Simulation summary

luzonite AlGa3As4 (P-43m); PBEsol (remark: doubtful: it includes the strain energy of another functional's geometry); alloy formation enthalpy from the F-43m parent compounds AlAs and GaAs: 3.125 meV atom⁻¹
CuAu-ordered Al0.5Ga0.5As; PBEsol; alloy formation enthalpy from the F-43m parent compounds AlAs and GaAs: 3.393 meV atom⁻¹